Calculated properties

[PBE0-D3(BJ)//ωB97X-D3(BJ)] process ScCl3(g) + e⁻ → ScCl2(g) + Cl⁺(g) + 2e⁻ (remark: not checked against measurements): thermochemical threshold energy at 0 K = 18.17 eV
[r²SCAN-D4//ωB97X-D3(BJ)] the gas-phase dissociative electron attachment e⁻ + WO2H(OiPr) → WO2(OiPr)⁻ + H (remark: not checked against measurements): thermochemical threshold energy at 0 K = 1.61 eV
[B2GP-PLYP-D3(BJ)//ωB97X-D3(BJ)] gas-phase dissociative electron attachment e⁻ + Mg(iPr)Cl → Mg(iPr)⁻ + Cl (remark: not checked against measurements): thermochemical threshold energy at 0 K = 3.95 eV
[B2GP-PLYP-D3(BJ)//ωB97X-D3(BJ)] gas-phase dissociative ionization e⁻ + SnCl2(NMe2) → SnCl(NMe2) + Cl⁺ + 2 e⁻ (remark: not checked against measurements): thermochemical threshold energy at 0 K = 14.98 eV
[r²SCAN-D4//ωB97X-D3(BJ)] dissociative electron capture by gaseous SiF2(OSiH3) to give SiF(OSiH3) + F⁻ (remark: not checked against measurements): thermochemical threshold energy at 0 K = 1.55 eV
[PBE0-D3(BJ)//ωB97X-D3(BJ)] Si⁺ + SiH3O⁻ ion-pair channel in electron collisions with gas-phase Si(OSiH3) (remark: not checked against measurements): thermochemical threshold energy at 0 K = 10.20 eV
[ωB97M-V//ωB97X-D3(BJ)] gas-phase dissociative ionization e⁻ + Hf(OMe)4(NCMe) → Hf(OMe)3(NCMe)⁺ + OCH3 + 2 e⁻, NCMe: acetonitrile (remark: not checked against measurements): thermochemical threshold energy at 0 K = 8.84 eV
[PBE0-D3(BJ)//ωB97X-D3(BJ)] dissociative electron capture by gaseous CrOF3 to give CrOF2 + F⁻ (remark: not checked against measurements): thermochemical threshold energy at 0 K = 0.20 eV
[B2GP-PLYP-D3(BJ)//ωB97X-D3(BJ)] the gas-phase dissociative electron attachment e⁻ + AlBr3(thf) → AlBr2(thf)⁻ + Br, thf: tetrahydrofuran (remark: not checked against measurements): thermochemical threshold energy at 0 K = 3.12 eV
[PBE0-D3(BJ)//ωB97X-D3(BJ)] the gas-phase dissociative electron attachment e⁻ + WBr4 → WBr3 + Br⁻ (remark: not checked against measurements): thermochemical threshold energy at 0 K = 0.05 eV
[PBE0-D3(BJ)//ωB97X-D3(BJ)] the gas-phase dissociative ionization e⁻ + Ir(CO)2 → Ir(CO) + CO⁺ + 2 e⁻ (remark: not checked against measurements): thermochemical threshold energy at 0 K = 16.16 eV
[ωB97M-V//ωB97X-D3(BJ)] reaction YFCl2(g) + e⁻ → YFCl⁻(g) + Cl(g) (remark: not checked against measurements): thermochemical threshold energy at 0 K = 4.00 eV
[B2GP-PLYP-D3(BJ)//ωB97X-D3(BJ)] dissociative electron capture by gaseous RuO2Br2 to give RuO2Br + Br⁻ (remark: not checked against measurements): thermochemical threshold energy at 0 K = -1.08 eV
[PBE0-D3(BJ)//ωB97X-D3(BJ)] electron-induced heterolytic cleavage HfF3Cl → HfF3⁺ + Cl⁻ in the gas phase (remark: not checked against measurements): thermochemical threshold energy at 0 K = 9.76 eV
[B2GP-PLYP-D3(BJ)//ωB97X-D3(BJ)] dissociative electron ionisation of an isolated Fe(CO)2(NO) molecule into Fe(CO)2⁺, neutral NO and 2 outgoing electrons (remark: not checked against measurements): thermochemical threshold energy at 0 K = 7.85 eV
[PBE0-D3(BJ)//ωB97X-D3(BJ)] the gas-phase dissociative ionization e⁻ + GaCl2(NH3) → GaCl(NH3)⁺ + Cl + 2 e⁻ (remark: not checked against measurements): thermochemical threshold energy at 0 K = 10.63 eV
[B2GP-PLYP-D3(BJ)//ωB97X-D3(BJ)] the gas-phase ion-pair formation e⁻ + RhCp(CO)(N2) → Rh(CO)(N2)⁺ + Cp⁻ + e⁻ (remark: not checked against measurements): thermochemical threshold energy at 0 K = 9.51 eV
[ωB97M-V//ωB97X-D3(BJ)] dissociative electron attachment to gas-phase AlH(NH2) producing AlH⁻ and NH2 (remark: not checked against measurements): thermochemical threshold energy at 0 K = 2.87 eV
[r²SCAN-D4//ωB97X-D3(BJ)] gas-phase dissociative ionization e⁻ + Ga(C5Me5)Me2 → Ga(C5Me5)Me + CH3⁺ + 2 e⁻ (remark: not checked against measurements): thermochemical threshold energy at 0 K = 12.94 eV
[ωB97M-V//ωB97X-D3(BJ)] dissociative electron capture by gaseous ZrF2Cl2 to give ZrF2Cl + Cl⁻ (remark: not checked against measurements): thermochemical threshold energy at 0 K = 1.41 eV
[B2GP-PLYP-D3(BJ)//ωB97X-D3(BJ)] gas-phase dissociative electron attachment e⁻ + Rh(hfac)(cod) → Rh(cod) + hfac⁻, cod: 1,5-cyclooctadiene, hfac: hexafluoroacetylacetonato (remark: not checked against measurements): thermochemical threshold energy at 0 K = 0.81 eV
[PBE0-D3(BJ)//ωB97X-D3(BJ)] dissociative electron capture by gaseous HfS2 to give HfS + S⁻ (remark: not checked against measurements): thermochemical threshold energy at 0 K = 2.66 eV
[r²SCAN-D4//ωB97X-D3(BJ)] reaction MnOF(g) + e⁻ → MnF⁻(g) + O(g) (remark: not checked against measurements): thermochemical threshold energy at 0 K = 3.34 eV
[r²SCAN-D4//ωB97X-D3(BJ)] gas-phase dissociative ionization e⁻ + Cu(hfac)(vtms) → Cu(hfac)⁺ + SiMe3(vinyl) + 2 e⁻, hfac: hexafluoroacetylacetonato, vtms: vinyltrimethylsilane (remark: not checked against measurements; the double hybrid and the other functionals disagree): thermochemical threshold energy at 0 K = 10.64 eV
[r²SCAN-D4//ωB97X-D3(BJ)] TaCl4 + rearranged OCH2CF3⁺ + 2e⁻ channel in the electron ionization of gas-phase TaCl4(OCH2CF3) (remark: not checked against measurements): thermochemical threshold energy at 0 K = 11.94 eV
[r²SCAN-D4//ωB97X-D3(BJ)] gas-phase dissociative electron attachment e⁻ + Ph → C6H4 (SMILES c1ccccc#1) + H⁻, parent molecule: phenyl radical (remark: not checked against measurements): thermochemical threshold energy at 0 K = 3.11 eV
[B2GP-PLYP-D3(BJ)//ωB97X-D3(BJ)] gas-phase dissociative ionization e⁻ + C5Me5 → C10H14⁺ (SMILES C=C1C(C)=C(C)C(C)=C1C) + H + 2 e⁻, parent molecule: pentamethylcyclopentadienyl radical (remark: not checked against measurements): thermochemical threshold energy at 0 K = 9.15 eV
[B2GP-PLYP-D3(BJ)//ωB97X-D3(BJ)] the gas-phase dissociative ionization e⁻ + CrO2H2 → CrO2H + H⁺ + 2 e⁻ (remark: not checked against measurements; the double hybrid and the other functionals disagree; spin-contaminated): thermochemical threshold energy at 0 K = 18.04 eV
[PBE0-D3(BJ)//ωB97X-D3(BJ)] the gas-phase dissociative ionization e⁻ + MoO2Et → MoO2 + C2H5⁺ + 2 e⁻ (remark: not checked against measurements): thermochemical threshold energy at 0 K = 11.23 eV
[CCSD(T)//ωB97X-D3(BJ)] electron-induced heterolytic cleavage SbH2I → SbHI⁺ + H⁻ in the gas phase (remark: not checked against measurements): thermochemical threshold energy at 0 K = 9.98 eV
[B2GP-PLYP-D3(BJ)//ωB97X-D3(BJ)] electron-induced heterolytic cleavage GeCl2(C2H4) → GeCl(C2H4)⁺ + Cl⁻ in the gas phase (remark: not checked against measurements): thermochemical threshold energy at 0 K = 7.14 eV
[CCSD(T)//ωB97X-D3(BJ)] dissociative electron capture by gaseous MoCl3Br2 to give MoCl2Br2 + Cl⁻ (remark: not checked against measurements; some of this molecule's thresholds have a large triples correction): thermochemical threshold energy at 0 K = -1.66 eV